{"formula": "CaSiF6", "sg": "R-3", "case": "+1% uniaxial strain along [0001]", "xc": "r²SCAN", "remark": "doubtful: it relaxed to a cell whose proportions differ from the given one's by over 8%", "E_onset (α = 10 μm⁻¹) [eV]": 9.901, "reflectance R at λ = 589 nm [%]": 2.473, "real part of the complex refractive index at 589 nm": 1.373, "imaginary refractive index (589 nm)": 0.000, "real part of the complex refractive index at 193 nm": 1.433, "imaginary refractive index (193 nm)": 0.000}
{"formula": "Lu₂Se₃", "sg": "R3̄m", "case": "in the Lu₂S₃ lattice", "xc": "rev-vdW-DF2", "E_onset (α = 10 μm⁻¹) [eV]": 2.075, "reflectance R at λ = 589 nm [%]": 34.88, "real part of the complex refractive index at 589 nm": 3.809, "imaginary refractive index (589 nm)": 0.518, "real part of the complex refractive index at 193 nm": 1.990, "imaginary refractive index (193 nm)": 1.881}
{"formula": "rocksaline MoMgN₂", "case": "+3% shear, axes [112̄0] and [0001]", "xc": "DD-RSH-CAM", "E_onset (α = 10 μm⁻¹) [eV]": 2.899, "reflectance R at λ = 589 nm [%]": 31.16, "real part of the complex refractive index at 589 nm": 3.527, "imaginary refractive index (589 nm)": 0.000, "real part of the complex refractive index at 193 nm": 3.104, "imaginary refractive index (193 nm)": 1.875}
{"formula": "Cu₂SO₃", "sg": "P2₁/c", "case": "under biaxial strain of +1.6% in the (010) plane, other dimensions fixed", "xc": "PBEsol", "E_onset (α = 10 μm⁻¹) [eV]": 2.228, "reflectance R at λ = 589 nm [%]": 23.70, "real part of the complex refractive index at 589 nm": 2.845, "imaginary refractive index (589 nm)": 0.362, "real part of the complex refractive index at 193 nm": 1.846, "imaginary refractive index (193 nm)": 0.812}
{"formula": "CuAg₃S₂", "sg": "I4₁/a", "case": "under biaxial strain of +1.6% in the (001) plane, other dimensions fixed", "xc": "PBEsol", "E_onset (α = 10 μm⁻¹) [eV]": 1.713, "reflectance R at λ = 589 nm [%]": 40.76, "real part of the complex refractive index at 589 nm": 4.111, "real part of the complex refractive index at 193 nm": 1.700, "imaginary refractive index (193 nm)": 1.717}
{"formula": "MgPb₃S₄", "sg": "Cmmm", "xc": "GW (G0W0@r²SCAN)", "E_onset (α = 10 μm⁻¹) [eV]": 2.468, "reflectance R at λ = 589 nm [%]": 33.60, "real part of the complex refractive index at 589 nm": 3.748, "imaginary refractive index (589 nm)": 0.191, "real part of the complex refractive index at 193 nm": 1.030, "imaginary refractive index (193 nm)": 2.022}
{"formula": "TlCs₃F₆", "sg": "I4/mmm", "xc": "HLE17", "E_onset (α = 10 μm⁻¹) [eV]": 5.230, "reflectance R at λ = 589 nm [%]": 3.703, "real part of the complex refractive index at 589 nm": 1.477, "imaginary refractive index (589 nm)": 0.000, "real part of the complex refractive index at 193 nm": 1.627, "imaginary refractive index (193 nm)": 0.407}
{"formula": "CsRbI2O6", "sg": "Pm", "case": "on the lattice of CsKI2O6", "xc": "DD-RSH-CAM", "E_onset (α = 10 μm⁻¹) [eV]": 6.210, "reflectance R at λ = 589 nm [%]": 7.899, "real part of the complex refractive index at 589 nm": 1.782, "imaginary refractive index (589 nm)": 0.000, "real part of the complex refractive index at 193 nm": 2.337, "imaginary refractive index (193 nm)": 0.245}
{"formula": "BiAsO4", "sg": "I41/amd", "xc": "LC-ωPBE", "E_onset (α = 10 μm⁻¹) [eV]": 10.01, "reflectance R at λ = 589 nm [%]": 7.229, "real part of the complex refractive index at 589 nm": 1.736, "imaginary refractive index (589 nm)": 0.000, "real part of the complex refractive index at 193 nm": 1.869, "imaginary refractive index (193 nm)": 0.000, "expt.": "BiAsO4 (β, I41/a): refractive index = 2.2 (at 589 nm, only one index listed)"}
{"formula": "rock-salt SnTe", "sg": "Fm-3m", "case": "+1.5% uniaxial strain along [111]", "xc": "mBJ", "E_onset (α = 10 μm⁻¹) [eV]": 0.827, "reflectance R at λ = 589 nm [%]": 72.75, "real part of the complex refractive index at 589 nm": 3.067, "imaginary refractive index (589 nm)": 5.337, "real part of the complex refractive index at 193 nm": 1.522, "imaginary refractive index (193 nm)": 1.687, "expt.": "unstrained SnTe (rock salt, Fm-3m): refractive index = 6.5 (300 K)"}
{"formula": "ScBiSn₂Se₂S₃", "sg": "Cm", "xc": "PBEsol", "E_onset (α = 10 μm⁻¹) [eV]": 1.056, "reflectance R at λ = 589 nm [%]": 48.86, "real part of the complex refractive index at 589 nm": 4.376, "imaginary refractive index (589 nm)": 2.308, "real part of the complex refractive index at 193 nm": 1.016, "imaginary refractive index (193 nm)": 1.769}
{"formula": "CuAsN2", "sg": "Fdd2", "case": "I-42d order", "xc": "Hartree-Fock", "E_onset (α = 10 μm⁻¹) [eV]": 10.13, "reflectance R at λ = 589 nm [%]": 10.55, "real part of the complex refractive index at 589 nm": 1.962, "imaginary refractive index (589 nm)": 0.000, "real part of the complex refractive index at 193 nm": 2.093, "imaginary refractive index (193 nm)": 0.000}
{"formula": "SiH4", "sg": "C2/c", "case": "at 6 GPa", "xc": "r²SCAN0", "E_onset (α = 10 μm⁻¹) [eV]": 8.254, "reflectance R at λ = 589 nm [%]": 7.925, "real part of the complex refractive index at 589 nm": 1.784, "imaginary refractive index (589 nm)": 0.000, "real part of the complex refractive index at 193 nm": 2.089, "imaginary refractive index (193 nm)": 0.000}
{"formula": "SiC", "sg": "P3m1", "case": "+2.25% shear, axes [112̄0] and [0001]", "xc": "HSE06", "E_onset (α = 10 μm⁻¹) [eV]": 5.712, "reflectance R at λ = 589 nm [%]": 18.43, "real part of the complex refractive index at 589 nm": 2.505, "imaginary refractive index (589 nm)": 0.000, "real part of the complex refractive index at 193 nm": 3.617, "imaginary refractive index (193 nm)": 0.529, "expt.": "unstrained SiC (moissanite, P63mc): refractive index = 2.69 (single crystal)"}
{"formula": "CdTiO3", "sg": "Pnma", "case": "-1.6% uniaxial strain along [001]", "xc": "evGW0@r²SCAN", "E_onset (α = 10 μm⁻¹) [eV]": 4.215, "reflectance R at λ = 589 nm [%]": 17.11, "real part of the complex refractive index at 589 nm": 2.411, "imaginary refractive index (589 nm)": 0.000, "real part of the complex refractive index at 193 nm": 1.664, "imaginary refractive index (193 nm)": 1.314}
{"formula": "B20 RuGe", "sg": "P2₁3", "case": "-0.75% strain applied along the [001] axis", "xc": "r²SCAN", "E_onset (α = 10 μm⁻¹) [eV]": 0.786, "reflectance R at λ = 589 nm [%]": 53.99, "real part of the complex refractive index at 589 nm": 5.109, "imaginary refractive index (589 nm)": 2.665, "real part of the complex refractive index at 193 nm": 2.583, "imaginary refractive index (193 nm)": 2.633}
{"formula": "ordered Mg₂Zn₀.₅Hg₀.₅As₂", "sg": "P3m1", "case": "-1.5% strain applied along the [0001] axis", "xc": "PBEsol", "E_onset (α = 10 μm⁻¹) [eV]": 1.374, "reflectance R at λ = 589 nm [%]": 44.93, "real part of the complex refractive index at 589 nm": 4.566, "imaginary refractive index (589 nm)": 1.478, "real part of the complex refractive index at 193 nm": 0.868, "imaginary refractive index (193 nm)": 2.412}
{"formula": "Nb₃KRb₂O₉", "sg": "P3m1", "case": "pressurized to 3 GPa", "xc": "HSE06", "E_onset (α = 10 μm⁻¹) [eV]": 4.846, "reflectance R at λ = 589 nm [%]": 13.16, "real part of the complex refractive index at 589 nm": 2.138, "imaginary refractive index (589 nm)": 0.000, "real part of the complex refractive index at 193 nm": 2.446, "imaginary refractive index (193 nm)": 1.234}
{"formula": "K₆OSe₂", "sg": "P3̄m1", "xc": "LAK", "E_onset (α = 10 μm⁻¹) [eV]": 3.072, "reflectance R at λ = 589 nm [%]": 12.43, "real part of the complex refractive index at 589 nm": 2.088, "imaginary refractive index (589 nm)": 0.026, "real part of the complex refractive index at 193 nm": 1.447, "imaginary refractive index (193 nm)": 1.550}
{"formula": "CdKRbO₂", "sg": "I4mm", "case": "under biaxial strain of +3% in the (001) plane, other dimensions fixed", "xc": "r²SCAN", "E_onset (α = 10 μm⁻¹) [eV]": 3.204, "reflectance R at λ = 589 nm [%]": 10.80, "real part of the complex refractive index at 589 nm": 1.979, "imaginary refractive index (589 nm)": 0.003, "real part of the complex refractive index at 193 nm": 1.367, "imaginary refractive index (193 nm)": 0.562}
{"formula": "AgAlSe2", "sg": "P-4m2", "case": "-1.5% biaxial strain in the (001) plane", "xc": "r²SCAN", "E_onset (α = 10 μm⁻¹) [eV]": 3.313, "reflectance R at λ = 589 nm [%]": 21.15, "real part of the complex refractive index at 589 nm": 2.696, "imaginary refractive index (589 nm)": 0.125, "real part of the complex refractive index at 193 nm": 2.369, "imaginary refractive index (193 nm)": 1.823, "expt.": "unstrained AgAlSe2 (chalcopyrite, I-42d): refractive index = 2.47"}
{"formula": "HgAu₂SiSe₄", "sg": "Pmn2₁", "xc": "r²SCANh", "E_onset (α = 10 μm⁻¹) [eV]": 2.608, "reflectance R at λ = 589 nm [%]": 26.95, "real part of the complex refractive index at 589 nm": 3.156, "imaginary refractive index (589 nm)": 0.096, "real part of the complex refractive index at 193 nm": 1.995, "imaginary refractive index (193 nm)": 1.864}
{"formula": "rhombohedral BiBa₂SbO₆", "xc": "r²SCAN", "E_onset (α = 10 μm⁻¹) [eV]": 3.289, "reflectance R at λ = 589 nm [%]": 16.04, "real part of the complex refractive index at 589 nm": 2.336, "imaginary refractive index (589 nm)": 0.000, "real part of the complex refractive index at 193 nm": 2.163, "imaginary refractive index (193 nm)": 0.834}
{"formula": "ordered YGa₂Sc₀.₅Al₀.₅N₄", "sg": "Amm2", "xc": "DD-r²SCANH", "E_onset (α = 10 μm⁻¹) [eV]": 4.312, "reflectance R at λ = 589 nm [%]": 16.98, "real part of the complex refractive index at 589 nm": 2.401, "imaginary refractive index (589 nm)": 0.000, "real part of the complex refractive index at 193 nm": 2.906, "imaginary refractive index (193 nm)": 1.571}
{"formula": "HgZn₅S₆", "sg": "P1", "case": "in the Zn₅HgSe₆ lattice", "xc": "PBEsol", "E_onset (α = 10 μm⁻¹) [eV]": 2.746, "reflectance R at λ = 589 nm [%]": 23.50, "real part of the complex refractive index at 589 nm": 2.856, "imaginary refractive index (589 nm)": 0.256, "real part of the complex refractive index at 193 nm": 1.993, "imaginary refractive index (193 nm)": 1.992}
{"formula": "Zr₂TiS₅Se", "sg": "Cm", "case": "biaxially strained by -2.25% in the (001) plane", "xc": "HSE06+D3(BJ)", "E_onset (α = 10 μm⁻¹) [eV]": 1.893, "reflectance R at λ = 589 nm [%]": 38.84, "real part of the complex refractive index at 589 nm": 4.091, "imaginary refractive index (589 nm)": 0.916, "real part of the complex refractive index at 193 nm": 2.290, "imaginary refractive index (193 nm)": 1.828}
{"formula": "CdNaF₃", "sg": "Pm3̄m", "xc": "HSE06", "E_onset (α = 10 μm⁻¹) [eV]": 6.663, "reflectance R at λ = 589 nm [%]": 2.232, "real part of the complex refractive index at 589 nm": 1.351, "imaginary refractive index (589 nm)": 0.000, "real part of the complex refractive index at 193 nm": 1.608, "imaginary refractive index (193 nm)": 0.022}
{"formula": "Ga₂Rb₂As₂O", "sg": "C2/m", "xc": "TASK", "E_onset (α = 10 μm⁻¹) [eV]": 2.976, "reflectance R at λ = 589 nm [%]": 18.65, "real part of the complex refractive index at 589 nm": 2.520, "imaginary refractive index (589 nm)": 0.032, "real part of the complex refractive index at 193 nm": 2.029, "imaginary refractive index (193 nm)": 1.704}
{"formula": "BaPb2Te3", "sg": "P-3m1", "case": "+0.5% biaxial strain in the (0001) plane", "xc": "DD-r²SCANH", "E_onset (α = 10 μm⁻¹) [eV]": 2.360, "reflectance R at λ = 589 nm [%]": 39.11, "real part of the complex refractive index at 589 nm": 4.337, "imaginary refractive index (589 nm)": 0.079, "real part of the complex refractive index at 193 nm": 0.904, "imaginary refractive index (193 nm)": 1.218}
{"formula": "ordered HgSe₀.₇₅S₀.₂₅", "sg": "Cm", "xc": "HSE12", "E_onset (α = 10 μm⁻¹) [eV]": 3.369, "real part of the complex refractive index at 589 nm": 2.921, "imaginary refractive index (589 nm)": 0.000, "real part of the complex refractive index at 193 nm": 1.690, "imaginary refractive index (193 nm)": 2.472}
{"formula": "Li₄BaSb₂", "sg": "R3̄m", "xc": "GW (G0W0@r²SCAN)", "E_onset (α = 10 μm⁻¹) [eV]": 2.294, "reflectance R at λ = 589 nm [%]": 31.64, "real part of the complex refractive index at 589 nm": 3.571, "imaginary refractive index (589 nm)": 0.059, "real part of the complex refractive index at 193 nm": 1.077, "imaginary refractive index (193 nm)": 2.111}
{"formula": "CrAgLiO₄", "sg": "I4̄", "case": "+3.6% strain applied along the [001] axis", "xc": "evGW@r²SCAN", "E_onset (α = 10 μm⁻¹) [eV]": 5.716, "reflectance R at λ = 589 nm [%]": 9.541, "real part of the complex refractive index at 589 nm": 1.894, "imaginary refractive index (589 nm)": 0.000, "real part of the complex refractive index at 193 nm": 1.933, "imaginary refractive index (193 nm)": 1.576}